Computed values

| compound | symmetry | case | theory | remark | result |
|---|---|---|---|---|---|
| K3VSe4 (potassium vanadium selenide) | Pnma | - | r²SCAN+rVV10 | - | volume per atom 30.1 Å³/atom |
| Ti7Nb2N9 (titanium niobium nitride) | Fm-3m | neutral N vacancy | r²SCAN with the RPA's correction | - | N vacancy formation energy with RPA correction 0.81 eV |
| HfTaIr6 intermetallic | Fm-3m | - | r²SCAN | - | formation energy per atom -0.81 eV/atom |
| SrCuGa intermetallic | Pnma | - | r²SCAN | - | shear modulus G 18 GPa; elastic modulus 49 GPa |
| Ba2Sb (barium antimonide) | I4/mmm | - | GGA-PBEsol | - | formation energy per atom -0.90 eV/atom |
| La3AgSb2Te2 | I212121 | - | r²SCAN+rVV10 | - | net magnetization 0.00 μ_B/atom |
| Ga3Al4SbAs6 | C2 | (001) facet | r²SCAN | - | γ_surf 0.80 J/m2 |
| Zr4Ta2Pd16Ga7 intermetallic | P4/mmm | - | r²SCAN | - | net magnetization 0.00 μ_B/atom |
| InGaSbAs | P3m1 | - | r²SCAN+rVV10 | - | volume per atom 28.3 Å³/atom |
| BaAc2Al2TiO9 | Cmmm | - | r²SCAN | - | volume per atom 11.9 Å³/atom |
| Zr3Au4Sn4 intermetallic | Immm | - | r²SCAN | the magnetic order is undecided | site magnetic moment (max.) 0.11 Bohr magnetons; saturation magnetization 0.02 T; Fermi-level spin polarization magnitude 23 %; energy change from FM to the most stable non-FM ordering 0.0 meV per magnetic atom |
| Mg5Zn2NiO8 (magnesium zinc nickel oxide) | P4/mmm | - | r²SCAN+U | - | site magnetic moment (max.) 1.65 Bohr magnetons; saturation magnetization 0.00 T; energy change from FM to the most stable non-FM ordering -94 meV per magnetic atom |